First-principles data

PBE0-D3(BJ) run on the gas-phase reaction FeCpI(CO)2 → FeI(CO)2 + Cp finished: shortest Fe-C distance to the leaving ligand in the reactant = 2.068 Å, longest Fe-C distance to the leaving ligand in the reactant = 2.110 Å, total Wiberg-Mayer bond order to the leaving ligand = 1.37, Bader charge on the leaving ligand in the reactant = -0.13 e, electronic dissociation energy to unrelaxed fragments = 425 kJ/mol